According to transition-state theory on optB88-vdW//r²SCAN+rVV10, the reaction OH* + PhPO3H2 → C6H6O3P* + H2O (PhPO3H2 = phenylphosphonic acid) on amorphous SiO2 with 4.1 OH/nm² (surface cell area 1.45 nm², p = 10 Pa) (remark: not checked against measurements; one patch of a glass that a learned potential made; the slab has a lower form) has an E_a for desorption of the gaseous product (Arrhenius, 250 °C) of 0.56 eV and a lg(k_des/s⁻¹) for gaseous product desorption, T = 250 °C of 9.9.
At the transition-state theory on r²SCAN+rVV10 level, the reaction O-H* + Ru(EtCp)2 → O-Ru(EtCp)* + EtCpH (Ru(EtCp)2 = bis(ethylcyclopentadienyl)ruthenium) on (0001) surface of β-Si3N4 with 6.0 OH and 6.0 NH groups per square nanometre (surface cell area 1.50 nm², p = 10 Pa) (remark: not checked against measurements; the slab has a lower form) shows an E_a for desorption of the gaseous product (Arrhenius, 250 °C) of 1.29 eV, a log₁₀ of the Arrhenius prefactor for desorption of the gaseous reaction product, in s⁻¹, at 250 °C of 19.7 and a lg(k_des/s⁻¹) for gaseous product desorption, T = 250 °C of 7.2.